At the HSE level, Cu₃Sn₂Ge₃P₆ (space group I4̄3m) shows a calculated VBM–CBM gap of 0.62 eV.
According to HSE, V3S5 (space group C2/m) has a calculated VBM–CBM gap of 0.00 eV.